{"compound": "amorphous indium zinc oxide with an atomic In:Zn ratio of 1:5", "system": "Zn atom (bonded to 4 O; 3.85 Å from the defect) at interstitial H (charge +1; as a hydroxyl; nearest metals Zn at 2.4 Å, Zn at 2.4 Å, Zn at 2.5 Å, In at 2.7 Å and Zn at 2.7 Å)", "method": "r2SCAN", "remark": "not checked against measurements; a learned potential made the glass; without the cell's charged background, about 0.2 eV higher per unit of positive charge; with the core hole its sign may differ", "initial-state Zn 1s binding energy relative to the average for zinc in the defect-free film [eV]": -0.03, "initial-state Zn 1s core-level shift (CLS) from the same atom's binding energy in the pristine structure [eV]": 0.15}
{"compound": "AlCl3 adsorbed on Al/Sc-terminated Al3Sc(111) precovered with 2.5 acac per nm²", "system": "2.03 nm² cell, acac: acetylacetonate", "method": "rev-vdW-DF2", "remark": "this method missed its lab check on clean surfaces; the layer rearranges into a higher form than its reference, and a lower one may exist", "binding energy to the surface (negative if bound) [eV]": -1.91}
{"compound": "GaSb", "system": "gallium monovacancy (VGa), ground-state structure at each charge state q", "method": "HSE06", "remark": "not checked against measurements", "trace of the relaxation volume tensor for q = -3, EF at the VBM [Å^3]": -20.6, "V_rel (q = -3, EF = CBM) [Å^3]": -94.2, "dE_f/dε_∥ ((001) biaxial strain, tension positive, charge state -3, EF = E_VBM) [meV/%]": 80, "linear coefficient of E_f(ε) for uniaxial stress in the [110] direction, ε > 0 in tension, charge state -3, εF at the VBM [meV/%]": 39}
{"compound": "Pd_6 on a bare (110)-oriented rutile TiO2 substrate", "system": "before reaction with the surface", "method": "r2SCAN+rVV10", "remark": "this method missed its lab check; depends on the slab's thickness", "heaped or upright minus flat-lying energy difference [eV]": -0.59}
{"compound": "BN cluster model B(NH2)2–NHB(NH2)2 undergoing B–N bond cleavage by OH⁻ (aq)", "system": "1 M etchant, 3 more waters treated explicitly, associative channel", "method": "ωB97M-V/C-PCM//B3LYP-D4", "remark": "this method missed its lab check; the change with temperature is unreliable", "common logarithm of the transition-state theory (TST) rate per bond per second in 1 molar etchant at 80 °C": -5.4}
{"compound": "cubic BN", "system": "boron-on-nitrogen antisite defect (BN), charge +1, spin 1/2, about Cs symmetry, nucleus: B with 3 N at 1.52 to 1.58 Å and 1 B at 1.61 Å, 1.61 Å from the atom with the most spin, mean of 2 alike", "method": "PBEsol on HSE06 geometries", "remark": "the ground state is unsure", "isotropic hyperfine parameter a for ¹¹B [MHz]": 6.90, "dipolar hyperfine coupling T of ¹¹B (A∥ = a_iso + 2T) [MHz]": 5.40, "¹¹B quadrupolar coupling constant CQ [MHz]": -1.57, "∫(ρ↑ − ρ↓) dV over the atom's Voronoi cell [electrons]": 0.043}
{"compound": "amorphous indium gallium oxide with an atomic In:Ga ratio of 1:1", "system": "O atom (bonded to 3 Ga; 2.46 Å from the defect) at an O vacancy with one H 3.0 Å away (charge +1; as H on metal; the missing O was bonded to 2 In and 2 Ga; the metals nearest to the vacant site are In at 2.2 Å, Ga at 2.4 Å, Ga at 2.4 Å, In at 2.8 Å and Ga at 3.4 Å)", "method": "r2SCAN", "remark": "such values missed their lab check; a learned potential made the glass", "NQCC C_Q for ¹⁷O [MHz]": 6.64, "electric field gradient asymmetry parameter": 0.51}
{"compound": "Si(111), with one H on each top Si atom, after 5.2 exchanges per nm² of H for Cl", "system": "one impact of a neutral 50 eV Ar atom, incident along the normal, aimed at a point 0.1 Å from the highest Si atom, on a line that passes 0.10 Å from H 1.5 Å above the top and 0.10 Å from Si at the top, slab at 0 K", "method": "r2SCAN", "remark": "not checked against measurements; one trajectory, not a mean", "energy of the relaxed post-impact slab and all outgoing species at rest, relative to the initial slab plus the isolated projectile [eV]": 10.04}
{"compound": "H-covered Ru(10-10) surface", "system": "14.4 H atoms per nm²", "method": "BEEF-vdW on rescaled rev-vdW-DF2 geometries", "remark": "the same calculation in rev-vdW-DF2 missed its lab check on pure metals", "average adsorption energy per hydrogen atom relative to ½ H2(g), exothermic adsorption negative [eV]": -0.34}
{"compound": "initially clean Al(100) with 18.9 F atoms added per nm²", "system": "recoil ejection of F from the surface, F atom 0.01 Å below the topmost atom, with 1 F-Al bond to the surface, recoil along the outward surface normal, 1.27 nm² cell, 0 K", "method": "r2SCAN", "remark": "this method missed its lab check on differences between elements' cohesive energies", "energy cost of removing a neutral fluorine atom with all atomic positions fixed [eV]": 7.22}
{"compound": "Hf on Mo's site beside O on S's site in free-standing monolayer 2H-MoS2", "method": "HSE06", "lowest-energy charge state for a mid-gap Fermi level [e]": -1, "q_max (stable charge states) [e]": 0.00, "lowest accessible stable charge state q [e]": -2}
{"compound": "aminated m-HfO2(001) with 3.8 bridging NH2/nm² and 3.8 bridging OH/nm²", "system": "O atom (in C6O6W; bonded to C; 3.3 Å above the adsorbate-free surface's top heavy atom; one of 3 alike) of reacted W(CO)6 (turned into C6H2NO6W (with NH2 from the slab, on Hf)), adsorbed at a surface density of 0.95 × 10¹⁴ per cm²", "method": "r2SCAN+rVV10", "remark": "the surface is metastable, as it has a lower form; other products may be lower", "O–C bond length [Å]": 1.15}
{"compound": "In-P bond breaking by HF(aq) in InP modeled as an In(OH)2(H2O)-PH2 cluster", "system": "1 M etchant, 6 more waters treated explicitly, bond from the metal to the incoming group forms first", "method": "ωB97M-V/SMD//B3LYP-D4", "remark": "this method missed its lab check; includes the metal's uptake of water; the metal may hold too few waters", "ΔG(separated reactants → reactant complex) at 25 °C [kJ/mol]": -37.0, "Gibbs free energy change from the isolated reactants to the first transition state, which involves hydrogen transfer, at 25 °C [kJ/mol]": 38.4, "relative free energy of intermediate 1 from the separated reactants, bond intact and no new group except water on the metal, 25 °C [kJ/mol]": -0.3, "ΔG‡_TS2 vs. infinitely separated reactants, In-F formation with In-O scission, 25 °C [kJ/mol]": 19.3, "Gibbs free energy change at 25 °C from the separated reactants to the second intermediate, with the bond intact and a new non-water ligand on the metal center [kJ/mol]": -16.2, "Gibbs free energy of the product complex relative to the separated reactants at 25 °C [kJ/mol]": -20.8}
{"compound": "SiHCl3 adsorbed on a free monolayer of WS2", "system": "coverage 0.72 per nm², intact", "method": "r2SCAN+rVV10", "remark": "not checked against measurements", "ΔE_ads (negative means binding) [eV]": -0.36}
{"compound": "clean (10-10) surface of AlN", "system": "C atom (bonded to 2 C and F) of intact adsorbed hexafluorobutadiene, adsorbed at a surface density of 1.08 × 10¹⁴ per cm²", "method": "r2SCAN ΔSCF on r2SCAN+rVV10 geometries", "remark": "not checked against measurements; at best metastable, as a reacted form is lower; less sure, as electrons probably drifted into a level that the hole pulls down", "ΔEB(C 1s) relative to C(2 C, F) in gaseous C4F6 [eV]": -1.93, "final-state (screening) part of the C 1s shift (relative to C bonded to 2 C and F in gaseous C4F6) [eV]": -1.59}
{"compound": "gas-phase ligand exchange MoCp2Cl2 + Al(CH3)3 → Mo(CH3)Cp2Cl + Al(CH3)2Cl", "method": "r2SCAN-D4//ωB97X-D3(BJ)", "remark": "not checked against measurements; spin-contaminated; a far lower saddle may exist", "singlet TS enthalpy relative to isolated reactants (T = 298 K) [kJ/mol]": 17.6}